The reaction Si-O + H2O → Si-OH + H-O of one molecule with one Si-O bond in normal-density amorphous SiO2 generated by bond switching (at one 1.64 Å bond picked for a low product, with the attacked Si bonded to 4 O, and the leaving O to 2 Si at an angle of 143° to the bond, before the molecule comes) was studied in r2SCAN+rVV10 (remark: the glass is a bond-switching model), where its partial charge of the attacked silicon from Bader analysis equals 3.26 e and its QTAIM charge of the leaving O atom equals -1.63 e.

The reaction Si-N + HF → Si-F + H-N of one molecule with one Si-N bond in amorphous Si4O5N2 (at one 1.73 Å bond picked as typical, with the attacked Si bonded to 2 O and 2 N, and the leaving N to 3 Si at angles of 131° and 131° to the bond, with the molecule beside it, before it reacts) was studied in r2SCAN+rVV10 (remark: a learned potential made the glass), where its partial charge of the attacked silicon from Bader analysis equals 3.19 e, its QTAIM charge of the leaving N atom equals -2.29 e, its partial charge (Bader) on the molecule's F equals -0.80 e and its AIM charge on the hydrogen atom being transferred equals 0.75 e.

The reaction Si-O + HF → Si-F + H-O of one molecule with one Si-O bond in organosilicate glass (SiCOH) with CH3/Si = 2/3 (Si27C18O45H54 model) (at one 1.63 Å bond picked as typical, with the attacked Si bonded to 3 O and 1 C, and the leaving O to 2 Si at an angle of 145° to the bond, at the transition state) was studied in r2SCAN+rVV10 (remark: the glass is a bond-switching model), where its partial charge of the attacked silicon from Bader analysis equals 3.13 e, its QTAIM charge of the leaving O atom equals -1.55 e, its partial charge (Bader) on the molecule's F equals -0.83 e and its AIM charge on the hydrogen atom being transferred equals 0.68 e.

Within r2SCAN+rVV10, the reaction Si-C + CH3OH → Si-OCH3 + H-C of one molecule with one Si-C bond in amorphous hydrogenated silicon carbonitride (a-SiCN:H) containing 39 at.% hydrogen (Si36N22C28H54 model) (at one 1.96 Å bond picked for a low transition state, with the attacked Si bonded to 1 N and 3 C, and the leaving C to 1 H and 3 Si at angles of 102°, 111° and 121° to the bond, before the molecule comes) (remark: the glass is a bond-switching model) is found to have a partial charge of the attacked silicon from Bader analysis of 2.80 e and a QTAIM charge of the leaving C atom of -2.02 e.

Within r2SCAN+rVV10, the reaction Si-O + HF → Si-F + H-O of one molecule with one Si-O bond in Si32C16O48H32 supercell representing OSG (SiCOH) with one CH2 bridge per three oxygen bridges (at one 1.62 Å bond picked for a low product, with the attacked Si bonded to 4 O, and the leaving O to 2 Si at an angle of 162° to the bond, in the product) (remark: the glass is a bond-switching model) is found to have a partial charge of the attacked silicon from Bader analysis of 3.28 e, a QTAIM charge of the leaving O atom of -1.49 e, a partial charge (Bader) on the molecule's F of -0.85 e and an AIM charge on the hydrogen atom being transferred of 0.68 e.

The reaction Si-C + H2 → Si-H + H-C of one molecule with one Si-C bond in a-SiBCN containing 8 at.% H (Si28B24N54C8H10 cell) (at one 1.9 Å bond picked as typical, with the attacked Si bonded to 2 N and 2 C, and the leaving C to 2 B and 2 Si at angles of 95°, 115° and 130° to the bond, in the product) was studied in r2SCAN+rVV10 (remark: the glass is a bond-switching model), where its partial charge of the attacked silicon from Bader analysis equals 2.90 e, its QTAIM charge of the leaving C atom equals -1.93 e, its QTAIM charge of the molecule's attacking H atom equals -0.67 e and its AIM charge on the hydrogen atom being transferred equals -0.04 e.

The reaction Si-C + NH3 → Si-NH2 + H-C of one molecule with one Si-C bond in a-SiOCN containing 11 at.% H (Si40O40N18C10H14 cell) (at one 1.89 Å bond picked for a low transition state, with the attacked Si bonded to 2 O, 1 N and 1 C, and the leaving C to 2 H and 2 Si at angles of 101°, 111° and 118° to the bond, at the transition state) was studied in r2SCAN+rVV10 (remark: the glass is a bond-switching model), where its partial charge of the attacked silicon from Bader analysis equals 3.14 e, its QTAIM charge of the leaving C atom equals -1.22 e, its partial charge (Bader) on the molecule's N equals -1.50 e and its AIM charge on the hydrogen atom being transferred equals 0.52 e.

Within r2SCAN+rVV10, the reaction Si-H + NH3 → Si-NH2 + H2 of one molecule with one Si-H bond in a-SiC:H (42 at.% H, Si40C44H60) (at one 1.5 Å bond picked for a low product, with the attacked Si bonded to 1 H and 3 C, and the leaving H to 1 Si, at the transition state) (remark: the glass is a bond-switching model; other bonds change too) is found to have a partial charge of the attacked silicon from Bader analysis of 2.84 e, a QTAIM charge of the leaving H atom of -0.50 e, a partial charge (Bader) on the molecule's N of -1.50 e and an AIM charge on the hydrogen atom being transferred of 0.35 e.

Within r2SCAN+rVV10, the reaction Si-O + H2 → Si-H + H-O of one molecule with one Si-O bond in amorphous Si2N2O (at one 1.64 Å bond picked for a low transition state, with the attacked Si bonded to 1 O and 3 N, and the leaving O to 2 Si at an angle of 115° to the bond, in the product) (remark: a learned potential made the glass; the attacked bond doesn't fully break) is found to have a partial charge of the attacked silicon from Bader analysis of 3.05 e, a QTAIM charge of the leaving O atom of -1.57 e, a QTAIM charge of the molecule's attacking H atom of -0.69 e and an AIM charge on the hydrogen atom being transferred of 0.68 e.

The reaction Si-O + NH3 → Si-NH2 + H-O of one molecule with one Si-O bond in OSG (SiCOH) with one methyl group per Si atom (modeled as Si22C22O33H66) (at one 1.65 Å bond picked for a low transition state and for a low product, with the attacked Si bonded to 3 O and 1 C, and the leaving O to 2 Si at an angle of 128° to the bond, at the transition state) was studied in r2SCAN+rVV10 (remark: the glass is a bond-switching model), where its partial charge of the attacked silicon from Bader analysis equals 3.12 e, its QTAIM charge of the leaving O atom equals -1.56 e, its partial charge (Bader) on the molecule's N equals -1.49 e and its AIM charge on the hydrogen atom being transferred equals 0.56 e.

Within r2SCAN+rVV10, the reaction Si-OH + HCl → Si-Cl + H2O of one molecule with one Si-OH bond in amorphous SiO2 with one OH group per six Si atoms (Si36O75H6 model) (at one 1.62 Å bond picked as typical, with the attacked Si bonded to 4 O, and the leaving O to 1 H and 1 Si at an angle of 122° to the bond, at the transition state) (remark: the glass is a bond-switching model; leaves out any barrier to the bond's final parting) is found to have a partial charge of the attacked silicon from Bader analysis of 3.23 e, a QTAIM charge of the leaving O atom of -1.42 e, a partial charge (Bader) on the molecule's Cl of -0.74 e and an AIM charge on the hydrogen atom being transferred of 0.69 e.

Within r2SCAN+rVV10, the reaction Si-N + H2S → Si-SH + H-N of one molecule with one Si-N bond in a-SiN:H ([H] = 20 at.%, cell composition Si44N62H26) (at one 1.77 Å bond picked as typical, with the attacked Si bonded to 1 H and 3 N, and the leaving N to 3 Si at angles of 106° and 126° to the bond, with the molecule beside it, before it reacts) (remark: the glass is a bond-switching model) is found to have a partial charge of the attacked silicon from Bader analysis of 2.98 e, a QTAIM charge of the leaving N atom of -2.30 e, a partial charge (Bader) on the molecule's S of 0.00 e and an AIM charge on the hydrogen atom being transferred of -0.01 e.

Within r2SCAN+rVV10, the reaction Si-H + HF → Si-F + H2 of one molecule with one Si-H bond in silicon-rich hydrogenated amorphous silicon nitride (SiN:H) with 13% H (modelled as Si52N56H16) (at one 1.47 Å bond picked as typical, with the attacked Si bonded to 1 H and 3 N, and the leaving H to 1 Si, at the transition state) (remark: the glass is a bond-switching model) is found to have a partial charge of the attacked silicon from Bader analysis of 3.08 e, a QTAIM charge of the leaving H atom of -0.53 e, a partial charge (Bader) on the molecule's F of -0.79 e and an AIM charge on the hydrogen atom being transferred of 0.49 e.

The reaction Si-F + HF → Si-F + HF of one molecule with one Si-F bond in Si36F8O68 model of FSG (SiOF) containing 7 atom % F (at one 1.58 Å bond picked as typical, with the attacked Si bonded to F at 1.58, O at 1.60, O at 1.60 and O at 1.61 Å, and the leaving F to 1 Si, with the molecule beside it, before it reacts) was studied in r2SCAN+rVV10 (remark: the glass is a bond-switching model), where its partial charge of the attacked silicon from Bader analysis equals 3.28 e, its QTAIM charge of the leaving F atom equals -0.85 e, its partial charge (Bader) on the molecule's F equals -0.79 e and its AIM charge on the hydrogen atom being transferred equals 0.76 e.